[r²SCAN] amorphous ternary oxide containing gallium and zinc in a mole ratio of 5 to 1, O atom (bonded to 3 Ga; 2.67 Å from the defect) at an O vacancy holding one H (charge -1; as H on metal; the missing O was bonded to 2 Ga and 1 Zn; nearest metals Ga at 1.4 Å, Ga at 1.8 Å, Zn at 2.8 Å, Ga at 3.2 Å and Ga at 3.3 Å) (remark: such values missed their lab check; a learned potential made the glass; metals trap two of the electrons): ¹⁷O NMR quadrupolar coupling parameter C_Q = 5.78 MHz, ηQ = 0.39
[r2SCAN+rVV10] Re_6/ZnO(10-10) (wurtzite, bare surface) (remark: this method missed its lab check; reactions weren't searched for, so a lower one may exist): energy of the surface-bond-breaking configuration relative to the lowest-energy intact configuration = -2.68 eV
[r2SCAN on r2SCAN+rVV10 geometries] adsorbate-free Cu (111) facet, surface Cu atom (bonded to 9 Cu, and to N of the adsorbate; 0.2 Å above the adsorbate-free surface's top heavy atom; one of 2 alike) beside intact adsorbed SiMe(NMe2)3, coverage 1.14 per nm²: ground-state QTAIM charge of Cu = 0.12 e, Bader charge on Cu in the core-hole state, including the charge of the hole = 0.61 e
[r²SCAN] zinc-blende CdTe [F-43m], Cu on Cd's site, net spin 1 μB at charge 0 and 0 μB at charge -1 (remark: such energies were too low in their lab check): vertical photoluminescence energy for electron capture at charge 0 = 0.86 eV, E_abs for electron photoemission to the conduction band from q = -1 (vertical) = 1.02 eV, Eem for hole capture at q = -1 (vertical, if radiative) = 0.15 eV, vertical photoionisation energy for hole release from charge state 0 = 0.31 eV
[r²SCAN] amorphous InGaZnO4 of low density (4.75 g/cm³), H atom (neighbours In at 1.84 Å (which has 4 O), Zn at 1.85 Å (4 O); nearest O at 2.60 and 2.61 Å) at an O vacancy holding one H (charge 0; as H on metal; the missing O was bonded to 2 In and 1 Zn; nearest metals In at 2.1 Å, Zn at 2.5 Å, In at 2.5 Å, Zn at 2.6 Å and Zn at 3.7 Å) (remark: a learned potential made the glass; this form is never the stable one in HSE06): integrated s spin density within the atom's PAW sphere = 0.011 electrons
[RPBE] 5-atom rhenium nucleus on the clean distorted cubic TaN(100) surface, lowest form found, unreacted with the surface (remark: the same calculation in r2SCAN+rVV10 missed its lab check; rests on an intact structure that is metastable against reacting with the surface; a soft, vacancy-free slab, unlike the real crystal): energy released per atom when isolated adatoms aggregate into the cluster (positive if exothermic) = 1.64 eV, binding energy of one atom to the rest of the adsorbed cluster, relative to an isolated adatom (positive if bound) = 3.00 eV, formation energy per atom with respect to bulk metal = 1.90 eV, average energy per atom needed to remove all atoms of the cluster from the surface to vacuum as free atoms = 5.15 eV, energy to split into supported clusters of 3 and 2 atoms = 3.79 eV
[HISS] interstitial H near the interface of amorphous Al2O3 on amorphous SiO2, 3.0 Å into the amorphous Al2O3 from interface 1, bonded to 1 O at charge +1, bonded to 2 Al at charge -1, Fermi level at the VBM of amorphous Al2O3, against H2 molecules (remark: one site in one model; includes a wider rearrangement of the stack; the H stays a proton, with its electrons on the stack's own atoms; not checked against measurements): formation energy (q = 0) = 1.65 eV
[DD-r2SCAN] 2H-AlN, substitutional vanadium impurity at the aluminum site, net spin 1 μB at charge +1 and 2 μB at charge 0: total mass-weighted distortion ΔQ (+1/0) = 0.90 amu^½ Å, largest atomic displacement between the +1 and 0 charge states = 0.10 Å